{"formula": "Cu2FeIrO4", "sg": "P-3m1", "xc": "r2SCAN+U", "mean Bader basin volume V_Bader of Cu [Å³]": 15.4, "mean Bader basin volume V_Bader of Fe [Å³]": 7.9, "mean Bader basin volume V_Bader of Ir [Å³]": 13.3, "mean Bader basin volume V_Bader of O [Å³]": 10.8}
{"formula": "RbGdZnTe3 (rubidium gadolinium zinc telluride)", "sg": "Cmcm", "xc": "r2SCAN+rVV10", "Gd-site μ_spin magnitude (incl. SOC) [μB]": 6.99}
{"formula": "Ca-Ag-Al compound Ca3Ag2Al7", "sg": "R-3m", "xc": "r²SCAN", "hyperbolic window width [eV]": 0.00, "average interband dielectric loss factor ε″ over the 800–2500 nm band": 37}
{"formula": "Pd2AlBi", "sg": "P4/mmm", "xc": "r²SCAN", "density of states at the Fermi level with spin-orbit coupling [per eV per atom]": 0.33}
{"formula": "C16H12NiO12", "sg": "P-1", "xc": "r2SCAN+rVV10", "μ_0M_s [T]": 0.064}
{"formula": "Ca-Pd-Cu compound Ca8Pd2Cu", "sg": "Cm", "xc": "r²SCAN", "electronic density of states at the Fermi level N(EF) [per eV per atom]": 0.64}
{"formula": "Fr2AgBr4 (francium silver bromide)", "sg": "I4/mmm", "xc": "r2SCAN+rVV10", "L* value": 34, "CIELAB a* (+ red, − green)": -3, "CIELAB b*": -10, "chroma C*": 11}
{"formula": "LiGd4CuO8 (lithium gadolinium copper oxide)", "sg": "Cmmm", "xc": "r²SCAN", "volume per atom [Å³ per atom]": 13}
{"formula": "Pt-Cu-Sn compound Pt6Cu5Sn", "sg": "Cmmm", "xc": "r²SCAN", "number of electrons in occupied 5p states per Sn atom": 2.7, "centre of gravity of the occupied Sn 5p states with respect to the Fermi energy [eV]": -4.98}
{"formula": "RbBiBr4", "sg": "C2/c", "xc": "r2SCAN+rVV10", "number of electrons in occupied 4p states per Rb atom": 6.0, "VBM-referenced center of mass of the occupied Rb 4p partial DOS [eV]": -9.42, "number of electrons in occupied 6s states per Bi atom": 2.0, "VBM-referenced center of mass of the occupied Bi 6s partial DOS [eV]": -9.30, "number of electrons in occupied 6p states per Bi atom": 2.0, "number of electrons in occupied 4p states per Br atom": 5.5}
{"formula": "Th3As2N2", "sg": "C2/m", "xc": "r²SCAN", "computed bandgap [eV]": 0.8}
{"formula": "Li2HgGa2Br6 (lithium mercury gallium bromide)", "sg": "P-1", "xc": "r2SCAN+rVV10", "Ga–Br nearest-neighbor distance [Å]": 2.37, "Li–Br nearest-neighbor distance [Å]": 2.56, "Li–Hg nearest-neighbor distance [Å]": 3.22}
{"formula": "Ca2AuSi (calcium gold silicide)", "sg": "P21/m", "xc": "r²SCAN", "average partial charge on calcium by Bader partitioning [e]": 1.38, "average partial charge on gold by Bader partitioning [e]": -1.62, "average partial charge on silicon by Bader partitioning [e]": -1.15}
{"formula": "Ba-Cu-In compound Ba8CuIn2", "sg": "C2/m", "xc": "r²SCAN", "total magnetic moment per atom [μ_B/atom]": 0.0}
{"formula": "Na2LiAgI4 (sodium lithium silver iodide)", "sg": "Pmn21", "xc": "r2SCAN+rVV10", "number of electrons in occupied 4d states per Ag atom": 10, "VBM-referenced center of mass of the occupied Ag 4d partial DOS [eV]": -2.11, "number of electrons in occupied 5p states per I atom": 5.7, "VBM-referenced center of mass of the occupied I 5p partial DOS [eV]": -1.29}
{"formula": "Ag3PaCl8 (silver protactinium chloride)", "sg": "C222", "xc": "r2SCAN+rVV10 shifted to the HSE06 gap", "computed optical absorption onset relative to Eg [eV]": 0.23, "photon energy at which the direct absorption coefficient reaches 10 μm⁻¹ [eV]": 3.89, "α at 589 nm (direct transitions only) [per μm]": 0.00, "η_max of an ideal 0.5 μm thick solar cell (direct transitions only) [%]": 5.8}
{"formula": "Ti3PtN (titanium platinum nitride)", "sg": "I4/mcm", "xc": "r²SCAN", "average interband dielectric loss factor ε″ over the 800–2500 nm band": 33}
{"formula": "double perovskite Ba2CaTeO6", "xc": "r²SCAN", "average partial charge on barium by Bader partitioning [e]": 1.60, "average partial charge on calcium by Bader partitioning [e]": 1.59, "average partial charge on tellurium by Bader partitioning [e]": 3.42, "average partial charge on oxygen by Bader partitioning [e]": -1.37}
{"formula": "Ba-Cu compound Ba4Cu", "sg": "Cmce", "xc": "r2SCAN+rVV10", "Ba-5d N(EF) per eV per Ba atom": 0.79, "Cu-3d N(EF) per eV per Cu atom": 0.047}
{"formula": "Zr2CN", "sg": "R-3m", "xc": "r²SCAN", "unscreened Drude plasma energy [eV]": 6.55, "lowest principal unscreened plasma frequency [eV]": 6.38, "lowest plasmon energy [eV]": 15.28, "−ε1/ε2 at 633 nm": 0.45, "solar absorptivity of the opaque material [%]": 42, "luminous transmittance T_lum for a 10 nm thin film [%]": 71}
{"formula": "Ba2Mg16Ag", "sg": "R3m", "xc": "r²SCAN", "remark": "metallic, and in good metals electrons carry most of the heat", "bulk-to-shear modulus ratio": 1.52, "longitudinal elastic wave velocity (vl) [km/s]": 4.92, "shear sound velocity [km/s]": 2.91, "average sound velocity [km/s]": 3.23, "Debye temperature θD [K]": 324, "minimal lattice thermal conductivity (k_min) [W m-1 K-1]": 0.68}
{"formula": "Co4(C2O4)(PO4)2·2H2O", "sg": "P21/c", "xc": "r2SCAN+U+rVV10", "Néel temperature TN [K]": 13, "mean-field critical temperature [K]": 27, "paramagnetic Curie temperature θp [K]": -32}
{"formula": "V-Ru compound V5Ru3", "sg": "Cmmm", "xc": "r²SCAN", "ΔEf [eV/atom]": -0.4}
{"formula": "Hf6Si2B", "sg": "P-62m", "xc": "r²SCAN", "principal component of the electric field gradient at the silicon site [×10²¹ V/m²]": 2.05, "electric field gradient asymmetry η at the silicon nucleus": 0.00, "principal component of the electric field gradient at the boron site [×10²¹ V/m²]": -0.99, "electric field gradient asymmetry η at the boron nucleus": 0.00, "absolute value of the nuclear quadrupole coupling constant of boron [MHz]": 0.977, "highest pure quadrupole resonance frequency of boron [MHz]": 0.488}
{"formula": "Na2Cu2Si4O11·2H2O", "sg": "P-1", "xc": "r2SCAN+U", "total magnetic moment per atom [μ_B/atom]": 0.0}
{"formula": "BaNb2O6 (barium niobium oxide)", "sg": "Pmma", "xc": "r²SCAN", "incompressibility K [GPa]": 141}
{"formula": "Ta-Pd compound TaPd5", "sg": "Cmmm", "xc": "r²SCAN", "position of the reflectivity dip [nm]": 520, "reflectance at the local minimum of the reflection spectrum [%]": 57}
{"formula": "minrecordite CaZn(CO3)2", "xc": "r2SCAN shifted to the HSE06 gap", "photon energy at which the direct absorption coefficient reaches 1 μm⁻¹ [eV]": 7.11, "computed optical absorption onset relative to Eg [eV]": 0.94, "photon energy at which the direct absorption coefficient reaches 10 μm⁻¹ [eV]": 7.54, "α at 589 nm (direct transitions only) [per μm]": 0.00, "η_max of an ideal 0.5 μm thick solar cell (direct transitions only) [%]": 0.0}
{"formula": "Mo-Ni-Pt compound Mo2Ni5Pt2", "sg": "C2/m", "xc": "r²SCAN", "average partial charge on molybdenum by Bader partitioning [e]": 0.93, "average partial charge on nickel by Bader partitioning [e]": -0.05, "average partial charge on platinum by Bader partitioning [e]": -0.81}
{"formula": "Sr-Ag-Au compound Sr6AgAu", "sg": "P-31c", "xc": "r²SCAN", "number of electrons in occupied 4d states per Ag atom": 9.9, "centre of gravity of the occupied Ag 4d states with respect to the Fermi energy [eV]": -5.31, "number of electrons in occupied 5d states per Au atom": 9.9, "centre of gravity of the occupied Au 5d states with respect to the Fermi energy [eV]": -5.00}
{"formula": "Zn2MnSbO6", "sg": "P21/m", "xc": "r2SCAN+U shifted to the HSE06 gap", "computed optical absorption onset relative to Eg [eV]": 0.65, "photon energy at which the direct absorption coefficient reaches 10 μm⁻¹ [eV]": 3.80, "α at 589 nm (direct transitions only) [per μm]": 0.00, "η_max of an ideal 0.5 μm thick solar cell (direct transitions only) [%]": 4.5}
{"formula": "RbAg2AuS2 (rubidium silver gold sulfide)", "sg": "C2/m", "xc": "r2SCAN+rVV10", "mh* along b [m_e]": 0.40, "hole effective mass along a direction 8° from [101] [m_e]": 0.45, "hole effective mass along a direction 28° from [10−1] [m_e]": 1.5}